Simulation summary

When cubic O3SrTi is calculated with DFT (PBEsol), the E_form is -3.3 eV atom⁻¹. In experiments on it, the formation enthalpy is -398.9 kcal/mol.

When Al4AsNP2 (P3m1) is calculated with r2SCAN meta-GGA, the E_form is -0.7 eV atom⁻¹.